DFT results

Task: estimate the r²SCAN result for K₃Li₂CuSe₃ in P-4m2.
Answer: average volume per atom 23.7 Å³/atom

Task: estimate the r²SCAN result for Mn₁₈Al₁₉Si₁₇ in P4mm.
Answer: average volume per atom 12.0 Å³/atom

Task: estimate the PBE result for YCu5S4 in C2/c (no spin).
Answer: average volume per atom 17.2 Å³/atom

Task: estimate the r2SCAN+rVV10 result for KMo₂Br₇ in Fmm2.
Answer: average volume per atom 28.2 Å³/atom